{"formula": "one Nb atom on free-standing monolayer 1H-MoTe2 with one Mo vacancy", "case": "where it lands", "xc": "r2SCAN+rVV10", "Bader charge of Nb [e]": 0.93, "Hirshfeld moment of Nb [μB]": 2.08, "net spin moment [μB]": 3, "shortest Nb-Te distance [Å]": 2.62}